{"formula": "Sn₆Co₄Ca", "sg": "I4̄2m, #121", "case": "(001) surface, film 9.3 angstroms in thickness", "xc": "r2SCAN+rVV10", "surface energy [J/m2]": 1.28}
{"formula": "InFe₇N₂", "sg": "Fm3̄m, #225", "case": "C substituting for N (CN), 1 out of 8", "xc": "PBEsol", "D(E) averaged from about 0.4 eV below to about 0.4 eV above EF [states/eV per atom]": 1.161, "spin polarization around the Fermi energy [%]": -23.25, "net spin magnetization integrated over the cell [μ_B]": 44.35, "maximum spin magnetic moment on a single atom [μ_B]": 3.033}
{"formula": "ScVO3", "sg": "Pnma", "case": "neutral O vacancy (site 2 of 2), 40-atom cell", "xc": "HSE06", "computed largest spacing between adjacent energy levels near the Fermi level [eV]": 1.232, "computed HOMO-LUMO energy gap ΔEHL [eV]": 1.232, "net spin magnetization integrated over the cell [μ_B]": 16, "maximum spin magnetic moment on a single atom [μ_B]": 1.626}
{"formula": "GaFeMn₂", "case": "(110) film, ≈8 Å thick, Ga → Sn substitution at the outermost Ga sites", "xc": "HSE06", "D(E) averaged from about 0.2 eV below to about 0.2 eV above EF [states/eV per atom]": 0.289, "spin polarization around the Fermi energy [%]": 12.19, "maximum spin magnetic moment on a single atom [μ_B]": 3.800}
{"formula": "Y₃PSb₂", "sg": "I4/mmm, #139", "case": "(110) surface, film 11.9 angstroms in thickness", "xc": "HSE06", "remark": "doubtful: it includes the strain energy of another functional's geometry", "surface energy [J/m2]": 0.55}
{"formula": "ZnCd₅Se₅Te", "sg": "Pmm2, #25", "case": "neutral Cd vacancy (VCd) (site 3 of 5), 24-atom supercell, referenced to the pure elements", "xc": "LDA", "energy of formation [eV]": 2.48}
{"formula": "CdPb₂SeTe₂", "sg": "P3̄m1, #164", "case": "Sb substituting for Te (SbTe), 1 out of 8", "xc": "SCAN", "remark": "doubtful: it includes the strain energy of another functional's geometry", "substitution energy E_sub [eV]": 1.43}
{"formula": "ScYLa₂O₆", "sg": "Pm, #6", "case": "Ba substituting for La (BaLa) (site 2 of 2), 1 out of 8", "xc": "PBEsol", "computed largest spacing between adjacent energy levels near the Fermi level [eV]": 3.698, "computed HOMO-LUMO energy gap ΔEHL [eV]": 0.000}